Simulation summary

## Mg2Zn4Se4TeS in Cm
vdW-DF2 results
remark: doubtful: it includes the strain energy of another functional's geometry
formation energy from the elements: -0.98 eV/atom

## MnFe3 in P4/mmm, tetragonal
DFT (PBEsol) results
DOS within ~0.2 eV of EF: 1.031 states/eV per atom
average electron speed at the Fermi level: 2.506 10⁵ m/s
spin polarization near the Fermi level: 41.85 %
highest spin magnetic moment among all atomic sites: 2.263 μ_B

## Zr3Ir2NiZnAl2 in Amm2, orthorhombic
MACE-MPA-0 (machine-learned potential) results
bulk modulus K: 141 GPa

## TaVN in P3m1, (11-20) surface, 7.5 Å film
optPBE-vdW results
DOS within ~0.2 eV of EF: 0.822 states/eV per atom